Calculated properties

AM05 run on rhombohedral Nb2Ni3Si (space group R-3m), neutral missing Nb atom (V(Nb)), 24-atom cell, μi = μi(pure element) (remark: doubtful: it includes the strain energy of another functional's geometry) finished: energy of formation = 2.94 eV
GGA-PBEsol run on Ag6Cu (space group R-3m), neutral Cu interstitial, 28-atom cell, Ag-rich finished: energy of formation = 1.88 eV